Calculations on Ba₂₄(BO₃)₈P₇F (Cm) with DFT-r2SCAN yield a density of 4.61 g/cm³, an energy above competing phases of 21 meV/atom and a cohesive energy of 5.52 eV/atom.
With r2SCAN+U, we obtain for Cu₃GeTa₃O₁₁ (R3̄c) a density of 8.14 g/cm³.
With DFT-r2SCAN, we obtain for CsTlZnB2O5 (P1) a density of 4.91 g/cm³, an energy above competing phases of 35 meV/atom and a cohesive energy of 5.15 eV/atom.
In the lab, GaSbO4 (tetragonal, P42/mnm) shows a density of 6.57 g/cm³ (powder, from lattice parameters, X-ray density). Calculations on GaSbO₄ (Pnc2) with r2SCAN+rVV10 yield a density of 6.73 g/cm³, an energy above competing phases of 20 meV/atom and a cohesive energy of 4.72 eV/atom.
Calculations on ilmenite-type CuVO3 (R-3) with r2SCAN+U yield a density of 5.35 g/cm³ and an energy above competing phases of 15 meV/atom.
With DFT-r2SCAN, we obtain for Li2ScHfN3 (P21/c) a density of 6.42 g/cm³, an energy above competing phases of 2 meV/atom and a cohesive energy of 5.58 eV/atom.
With DFT-r2SCAN, we obtain for InV₂O₅ (Cmcm) a density of 5.10 g/cm³, an energy above competing phases of 59 meV/atom, a cohesive energy of 5.60 eV/atom and a states at Fermi level of 0.20 per eV per atom.
With r2SCAN+rVV10, we obtain for CdBeTe₂ (Pca2₁) a density of 5.63 g/cm³, an energy above competing phases of 18 meV/atom and a cohesive energy of 3.03 eV/atom.
Calculations on TaMo5HTe8 (P31) with DFT-r2SCAN yield a density of 7.46 g/cm³, an energy above competing phases of 28 meV/atom, a cohesive energy of 4.08 eV/atom and a states at Fermi level of 0.42 per eV per atom.
In the lab, FeTe (P4/nmm) shows a density of 6.8 g/cm³ and a cohesive energy of 650 kJ/mol, or 3.37 eV per atom (heats of formation). Calculations on FeTe (Cmc2₁) with r2SCAN+rVV10 yield a density of 5.50 g/cm³, an energy above competing phases of 209 meV/atom and a cohesive energy of 3.61 eV/atom.
Calculations on Li₂HoYTe₄ (P3m1) with r2SCAN+rVV10 yield a density of 5.25 g/cm³ and an energy above competing phases of 29 meV/atom.
With DFT-r2SCAN, we obtain for Cs₂Ta₃W₃Te₄S₈ (Pmm2) a density of 6.41 g/cm³, an energy above competing phases of 17 meV/atom, a cohesive energy of 5.06 eV/atom and a states at Fermi level of 0.36 per eV per atom.
With DFT-r2SCAN, we obtain for Ni₂SiP₅ (C2/m) a density of 4.19 g/cm³, an energy above competing phases of 60 meV/atom, a cohesive energy of 4.18 eV/atom and a states at Fermi level of 0.36 per eV per atom.
Measurements on CaSn(BO3)2 (R-3) find a density of 4.2 g/cm³ (nordenskioldine, dolomite type, measured specific gravity). Calculations on CaSn(BO3)2 (R-3) with DFT-r2SCAN yield a density of 4.17 g/cm³ and a cohesive energy of 6.11 eV/atom.
As measured, RbLuO2 (R-3m) has a density of 7.6 g/cm³. With r2SCAN+rVV10, we obtain for RbLuO₂ (P6₃/mmc) a density of 7.54 g/cm³, an energy above competing phases of -130 meV/atom and a cohesive energy of 5.76 eV/atom.
Calculations on ThZrN₂ (R3̄m) with DFT-r2SCAN yield a density of 10.18 g/cm³, an energy above competing phases of 47 meV/atom, a cohesive energy of 7.10 eV/atom and a states at Fermi level of 0.31 per eV per atom.